According to r²SCAN, an O atom (bonded to 1 Ga and 2 Zn; 3.75 Å from the defect) at an O vacancy holding two H (charge +2; as one H on metal and a hydroxyl; the missing O was bonded to 1 Ga and 2 Zn; nearest metals Ga at 1.8 Å, Zn at 2.5 Å, Zn at 2.8 Å, In at 3.1 Å and Ga at 3.7 Å) in amorphous InGaZnO4 of low density (4.75 g/cm³) (remark: such values missed their lab check; a learned potential made the glass) has a C_Q (e²qQ/h) of ¹⁷O of 4.42 MHz and an asymmetry parameter η of the electric field gradient tensor of 0.75.
At the LAK on r2SCAN geometries level, an O atom (bonded to 3 In at 2.05 to 2.15 Å) in amorphous In-Ga-Zn-O (In:Ga:Zn = 10:1:1) (defect-free, melt-quenched sample 2) (remark: such values missed their lab check; a learned potential made the glass) shows a C_Q (e²qQ/h) of ¹⁷O of 4.40 MHz.
At the LAK on r2SCAN geometries level, an O atom (bonded to 1 In and 4 Zn at 1.98 to 2.45 Å) in amorphous In-Zn mixed oxide with a molar In-to-Zn ratio of 1:3 (defect-free, melt-quenched sample 2) (remark: such values missed their lab check; a learned potential made the glass) shows a C_Q (e²qQ/h) of ¹⁷O of 3.26 MHz.
According to HSE06 on r2SCAN geometries, an O atom (bonded to 4 In; 3.28 Å from the defect) at interstitial H (charge -1; as H on metal; nearest metals In at 1.9 Å, In at 1.9 Å, In at 3.0 Å, In at 3.1 Å and In at 3.4 Å) in amorphous In-Zn mixed oxide with a molar In-to-Zn ratio of 2:1 (remark: such values missed their lab check; a learned potential made the glass; the structure isn't a minimum in HSE06; usually not the lowest form at this charge) has a C_Q (e²qQ/h) of ¹⁷O of 2.75 MHz.
At the HSE06 on r2SCAN geometries level, an O atom (bonded to 2 Ga and 2 Zn; 3.75 Å from the defect) at an O vacancy (charge +2; the missing O was bonded to 2 In, 1 Ga and 1 Zn; nearest metals Ga at 2.0 Å, In at 2.1 Å, In at 2.5 Å, Zn at 2.6 Å and Zn at 3.2 Å) in amorphous In-Ga-Zn-O (In:Ga:Zn = 4:2:3) (remark: such values missed their lab check; a learned potential made the glass) shows a C_Q (e²qQ/h) of ¹⁷O of -2.67 MHz.
According to HSE06 on r2SCAN geometries, an O atom (bonded to 1 In and 2 Ga at 1.81 to 2.38 Å) in amorphous In-Ga-Zn oxide (In:Ga:Zn = 1:2:1) (defect-free, quenched sample 3) (remark: such values missed their lab check; a learned potential made the glass) has a C_Q (e²qQ/h) of ¹⁷O of 5.93 MHz.
At the r²SCAN level, an O atom (bonded to 2 In, 1 Ga and 1 Zn at 1.85 to 2.38 Å) in amorphous In-Ga-Zn-O (In:Ga:Zn = 2:1:1) (defect-free, melt-quenched sample 1) (remark: such values missed their lab check; a learned potential made the glass) shows a C_Q (e²qQ/h) of ¹⁷O of 3.24 MHz and an asymmetry parameter η of the electric field gradient tensor of 0.59.
At the HSE06 on r2SCAN geometries level, an O atom (bonded to 1 Ga and 3 Zn; 3.90 Å from the defect) at interstitial H (charge +1; as a hydroxyl; nearest metals Ga at 2.4 Å, Zn at 2.5 Å, Zn at 2.5 Å, Zn at 2.6 Å and Zn at 2.8 Å) in amorphous Ga-Zn mixed oxide with a molar Ga-to-Zn ratio of 1:2 (remark: such values missed their lab check; a learned potential made the glass; includes a lasting rearrangement of the glass; the sign means little, as η is near 1) shows a C_Q (e²qQ/h) of ¹⁷O of 3.56 MHz.
According to r2SCAN with semicore states, an O atom (bonded to 3 In and 1 Zn at 2.00 to 2.24 Å) in amorphous In-Ga-Zn-O (In:Ga:Zn = 3:1:2) (defect-free, melt-quenched sample 1) (remark: such values missed their lab check; a learned potential made the glass) has a C_Q (e²qQ/h) of ¹⁷O of 1.69 MHz.
At the HSE06 on r2SCAN geometries level, an O atom (bonded to 3 In and 1 Zn; to 2 In and 1 Zn without the defect; 2.98 Å from the defect) at interstitial H (charge +1; as a hydroxyl; nearest metals Zn at 2.5 Å, In at 2.6 Å, In at 2.7 Å, In at 3.1 Å and Ga at 3.2 Å) in amorphous In-Ga-Zn oxide (In:Ga:Zn = 5:1:6) (remark: such values missed their lab check; a learned potential made the glass) shows a C_Q (e²qQ/h) of ¹⁷O of -2.20 MHz.
According to r²SCAN, an O atom (bonded to 2 In and 1 Ga at 1.90 to 2.13 Å) in amorphous In-Ga-Zn-O (In:Ga:Zn = 3:2:1) (defect-free, melt-quenched sample 1) (remark: such values missed their lab check; a learned potential made the glass) has a C_Q (e²qQ/h) of ¹⁷O of 4.58 MHz and an asymmetry parameter η of the electric field gradient tensor of 0.21.
At the r²SCAN level, an O atom (bonded to 4 Ga at 1.91 to 2.23 Å) in a-Ga2O3 (defect-free, melt-quenched sample 3) (remark: such values missed their lab check; a learned potential made the glass) shows a C_Q (e²qQ/h) of ¹⁷O of 2.34 MHz and an asymmetry parameter η of the electric field gradient tensor of 0.66.
According to LAK on r2SCAN geometries, an O atom (bonded to 3 In and 1 Ga; 2.72 Å from the defect) at interstitial H (charge -1; as a hydroxyl; nearest metals Zn at 2.3 Å, Zn at 2.4 Å, Ga at 2.5 Å, Ga at 2.6 Å and In at 2.6 Å) in amorphous In-Ga-Zn-O (In:Ga:Zn = 3:1:1) (remark: such values missed their lab check; a learned potential made the glass; it may ionize in a larger cell; metals trap two of the electrons, and in HSE06 such forms are almost never as stable as charge +1; the sign means little, as η is near 1) has a C_Q (e²qQ/h) of ¹⁷O of -2.21 MHz.
According to LAK on r2SCAN geometries, an O atom (bonded to 1 In and 3 Zn at 1.91 to 2.09 Å) in amorphous In-Zn oxide (In:Zn = 1:2) (defect-free, quenched sample 2) (remark: such values missed their lab check; a learned potential made the glass) has a C_Q (e²qQ/h) of ¹⁷O of 2.32 MHz.
At the HSE06 on r2SCAN geometries level, an O atom (bonded to 2 In, 1 Ga and 1 Zn; to 1 In and 2 Ga without the defect; 3.83 Å from the defect) at interstitial H (charge -1; as a hydroxyl; nearest metals Ga at 2.4 Å, In at 2.4 Å, In at 2.7 Å, Ga at 2.9 Å and In at 2.9 Å) in amorphous In-Ga-Zn oxide (In:Ga:Zn = 5:1:3) (remark: such values missed their lab check; a learned potential made the glass; the structure isn't a minimum in HSE06; metals trap two of the electrons, and in HSE06 such forms are almost never as stable as charge +1; includes a lasting rearrangement of the glass) shows a C_Q (e²qQ/h) of ¹⁷O of 3.88 MHz.
According to r²SCAN, an O atom (bonded to 2 In and 2 Zn; 3.42 Å from the defect) at an O vacancy holding one H (charge -1; as H on metal; the missing O was bonded to 4 Zn; nearest metals Zn at 1.8 Å, Zn at 1.9 Å, Zn at 2.1 Å, Zn at 2.7 Å and Zn at 3.1 Å) in amorphous In-Zn oxide (In:Zn = 1:5) (remark: such values missed their lab check; a learned potential made the glass; it may ionize in a larger cell; metals trap two of the electrons, and in HSE06 such forms are almost never as stable as charge +1) has a C_Q (e²qQ/h) of ¹⁷O of -2.45 MHz and an asymmetry parameter η of the electric field gradient tensor of 0.78.